Calculated properties

trigonal AgAlCu [P3m1], -1.2% [0001] uniaxial strain; EAM (force field); energy relative to the unstrained cell 0.997 meV/atom; uniaxial stress, positive in tension -1.724 GPa